Simulation summary

| compound | space group | method | result |
|---|---|---|---|
| Sc3FeCo8 | R3m | r²SCAN | V/N 13.1 Å^3/atom |
| Co6CsGe8 | P6/mmm | a learned potential, on slabs that it relaxed and DFT didn't | Wulff-averaged surface energy from slabs optimized by a machine learning interatomic potential without DFT relaxation 0.77 J m-2; relative area of the predominant {hkl} family on the equilibrium crystal shape (ECS), from MLIP-optimized slabs without DFT reoptimization 56 %; flatness of the Wulff construction from slabs optimized with a machine-learned interatomic potential and not with DFT 2.72; Wulff shape elongation (MLIP-relaxed slabs, no DFT relaxation) 1; equilibrium morphology sphericity (slabs optimised by ML potential, not by DFT) 0.79 |